DFT results

PbScF7 (P-1) by r2SCAN → enthalpy of formation -3.02 eV/atom
alpha-magnesium diphosphate by r2SCAN → bulk modulus B 119 GPa
K₄LiSn₂N₃ (P2₁2₁2₁) by r2SCAN → magnetic moment 0.00 μ_B/atom
GeMoO4 (P2/c) by r2SCAN → crystal density 6.42 g/cc, atomisation energy per atom 5.38 eV/atom
Ba₂SrFeN₃ (P2₁/m) by r2SCAN → crystal density 5.41 g/cc, formation energy ΔE_cp relative to the most competing phases 100 meV per atom, atomisation energy per atom 4.22 eV/atom
(001) HB₃O₅ surface (P2₁) by r2SCAN → surface energy σ 0.36 J/m²
Rb₄MnCl₆ (R3̄c) by r²SCAN+U+rVV10 → enthalpy of formation -2.10 eV/atom
CoGaVO4 (Imma) by r²SCAN+U → magnetic moment 0.14 μ_B/atom
Ti₃SiO₆ (P2₁2₁2₁) by r²SCAN+U → enthalpy of formation -3.01 eV/atom
AgInO(AsO₄) (P2₁2₁2₁) by r²SCAN+rVV10 → crystal density 5.86 g/cc, formation energy ΔE_cp relative to the most competing phases 95 meV per atom, atomisation energy per atom 4.09 eV/atom
Mg₂Sc₂Se₅ (C2/m) by r²SCAN+rVV10 → crystal density 4.37 g/cc, formation energy ΔE_cp relative to the most competing phases 7 meV per atom, atomisation energy per atom 4.59 eV/atom
Fe3O3(OH)3·H2O (P1) by r²SCAN+U+rVV10 → maximum local magnetic moment 3.93 μB, saturation magnetization 0.00 T, min(E_non-FM) − E_FM -166 meV per magnetic atom
Y₂WN₄ (Fd3̄m) by r2SCAN → elastic shear modulus 95 GPa, Young modulus 243 GPa
RhAu₃Sb₂ (P2₁/m) by r²SCAN+rVV10 → enthalpy of formation -0.10 eV/atom
MgBe₄CN₂ (R3̄m) by r2SCAN → magnetic moment 0.00 μ_B/atom
Co4Ga3 (I4/mmm) by r2SCAN → V/N 11.7 A^3/atom